Simulation summary

HN(CH$_{3}$)$_{2}$ on Ni-terminated δ-Ni$_{2}$Si(100), indexed with b < a < c was studied in rev-vdW-DF2, where its zero-point energy change on adsorption equals 0.08 eV, its net Bader charge on the adsorbate equals 0.12 e, its work function change on adsorption (one adsorbate per 1.05 nm²) equals -1.05 eV and its highest harmonic wavenumber of the adsorbate equals 3351 cm-1.
Within rev-vdW-DF2, adsorbed TiF$_{3}$ on Al-terminated Al$_{3}$Ti(110) is found to have a zero-point energy change on adsorption of 0.03 eV, a net Bader charge on the adsorbate of -1.41 e, a work function change on adsorption (one adsorbate per 1.4 nm²) of 0.11 eV and a highest harmonic wavenumber of the adsorbate of 473 cm-1.
PH$_{3}$ on Al-terminated θ-CuAl$_{2}$(001) was studied in rev-vdW-DF2, where its zero-point energy change on adsorption equals 0.06 eV, its net Bader charge on the adsorbate equals -0.13 e, its work function change on adsorption (one adsorbate per 1.46 nm²) equals -0.42 eV and its highest harmonic wavenumber of the adsorbate equals 2342 cm-1.
Within rev-vdW-DF2, adsorbed SiI$_{3}$CH$_{2}$CHCH$_{2}$ on Si-terminated NiSi$_{2}$(111) is found to have a zero-point energy change on adsorption of 0.02 eV, a net Bader charge on the adsorbate of -1.12 e, a work function change on adsorption (one adsorbate per 1.15 nm²) of -0.19 eV and a highest harmonic wavenumber of the adsorbate of 2961 cm-1.
Within rev-vdW-DF2, the CO adsorbate on Ru(0001) is found to have a zero-point energy change on adsorption of 0.07 eV, a net Bader charge on the adsorbate of -0.24 e, a work function change on adsorption (one adsorbate per 1.02 nm²) of 0.19 eV and a highest harmonic wavenumber of the adsorbate of 1955 cm-1.
Al(CH$_{3}$CH(CH$_{2}$)CH$_{3}$)2F(ads) on Al$_{3}$Ta(110) (Al termination) was studied in rev-vdW-DF2, where its zero-point energy change on adsorption equals -0.02 eV, its net Bader charge on the adsorbate equals -1.02 e, its work function change on adsorption (one adsorbate per 1.86 nm²) equals -0.22 eV and its highest harmonic wavenumber of the adsorbate equals 3001 cm-1.
Within rev-vdW-DF2, HiPr-amd adsorbed on Al/Co-terminated CoAl(110) (HiPr-amd: N,N'-diisopropylacetamidine) (remark: the program warned about an electronic state) is found to have a zero-point energy change on adsorption of 0.03 eV, a net Bader charge on the adsorbate of -0.65 e, a work function change on adsorption (one adsorbate per 1.6 nm²) of -1.12 eV and a highest harmonic wavenumber of the adsorbate of 3255 cm-1.
Within rev-vdW-DF2, surface-bound SiClI$_{3}$ on silicon-terminated tetragonal WSi$_{2}$(112) (remark: an adsorbate has partly split) is found to have a zero-point energy change on adsorption of -0.01 eV, a net Bader charge on the adsorbate of -1.05 e, a work function change on adsorption (one adsorbate per 1.24 nm²) of 0.63 eV and a highest harmonic wavenumber of the adsorbate of 299 cm-1.
Within rev-vdW-DF2, Mo(N(CH3)2)4 adsorbed on Mo(321) (remark: some starts fell apart, so it may be short-lived) is found to have a zero-point energy change on adsorption of 0.02 eV, a net Bader charge on the adsorbate of -0.88 e, a work function change on adsorption (one adsorbate per 1.67 nm²) of -1.08 eV and a highest harmonic wavenumber of the adsorbate of 3084 cm-1.
cod adsorbed on Cu(111) (cod: 1,5-cyclooctadiene) was studied in rev-vdW-DF2, where its zero-point energy change on adsorption equals -0.02 eV, its net Bader charge on the adsorbate equals 0.01 e, its work function change on adsorption (one adsorbate per 0.9 nm²) equals -0.91 eV and its highest harmonic wavenumber of the adsorbate equals 3013 cm-1.
cyclo[C(CH$_{2}$CH$_{3}$)(SiH$_{3}$)CHCHCHCH] on Ru/Si-terminated RuSi(110) in the CsCl structure type was studied in rev-vdW-DF2, where its zero-point energy change on adsorption equals -0.03 eV, its net Bader charge on the adsorbate equals -0.18 e, its work function change on adsorption (one adsorbate per 0.97 nm²) equals -1.06 eV and its highest harmonic wavenumber of the adsorbate equals 3099 cm-1.
SiH3OC(CH3)(CHC(CH3)(O)) adsorbed on Ir(211) was studied in rev-vdW-DF2 (remark: a lower, chelated state may have been missed; some starts fell apart, so it may be short-lived), where its zero-point energy change on adsorption equals -0.02 eV, its net Bader charge on the adsorbate equals -0.33 e, its work function change on adsorption (one adsorbate per 1.09 nm²) equals -0.98 eV and its highest harmonic wavenumber of the adsorbate equals 3044 cm-1.